Simulation summary

We ran TM on Ta incorporated on the W sublattice (Ta_W) in C14 Be2W [No. 194] (1 of 12 replaced) and found that its density of states N(E) averaged over approximately EF ± 0.4 eV is 0.257 states/eV per atom.

When Ag incorporated on the Pd sublattice (Ag_Pd) in Y3Pd2Al7 [No. 166] (1 of 8 replaced) is calculated with r2SCAN+SOC, the density of states N(E) averaged over approximately EF ± 0.4 eV is 0.444 states/eV per atom.

When Sb incorporated on the Co sublattice (Sb_Co) in D019 MoCo3 (1 of 18 replaced) is calculated with DFT (r2SCAN) (remark: doubtful), the density of states N(E) averaged over approximately EF ± 0.4 eV is 0.783 states/eV per atom, the DOS spin polarization near EF is 11.34 %, the net spin magnetic moment per cell is 10.15 μB and the maximum local spin moment is 1.154 μB.

When S incorporated on the Se sublattice (S_Se) in Y6Te3Se2 [No. 12] (1 of 6 replaced) is calculated with hybrid DFT (HSE06), the density of states N(E) averaged over approximately EF ± 0.4 eV is 0.470 states/eV per atom.

We ran HSE03 on La8As3P3N [No. 166] and found that its density of states N(E) averaged over approximately EF ± 0.4 eV is 0.507 states/eV per atom.

When a neutral In-on-Co antisite defect (In_Co) in LaCoIn5 [No. 123] (calculated in a cell of 28 atoms) is calculated with HSEsol, the density of states N(E) averaged over approximately EF ± 0.4 eV is 0.379 states/eV per atom.

We ran rev-vdW-DF2 on Pb substituting for W in WB [C2/c] (1 in 14) and found that its density of states N(E) averaged over approximately EF ± 0.4 eV is 0.412 states/eV per atom.

We ran DFT (r2SCAN) on Sn incorporated on the In sublattice (Sn_In) in Ag5ZnIn [No. 123] (1 of 4 replaced) and found that its density of states N(E) averaged over approximately EF ± 0.4 eV is 0.330 states/eV per atom.

When a neutral Ga-on-Au antisite defect (Ga_Au) (9-fold site) in Au8Ag3Ga2 [No. 65] (calculated in a cell of 26 atoms) is calculated with DFT (PBEsol), the density of states N(E) averaged over approximately EF ± 0.4 eV is 0.328 states/eV per atom.

We ran DFT (r2SCAN) on a neutral Ta vacancy in Hf3TaRu4 [P4/mmm] (32-atom cell) and found that its density of states N(E) averaged over approximately EF ± 0.4 eV is 0.211 states/eV per atom.

When P substituting for C in Sc2C [P-3m1] (1 in 9) is calculated with HISS, the density of states N(E) averaged over approximately EF ± 0.4 eV is 0.551 states/eV per atom.

We ran hybrid DFT (HSE06) on a neutral W-on-Ta antisite defect (W_Ta) (site 4 of 5) in Ta14WMo [No. 123] (calculated in a cell of 32 atoms) and found that its density of states N(E) averaged over approximately EF ± 0.4 eV is 0.970 states/eV per atom.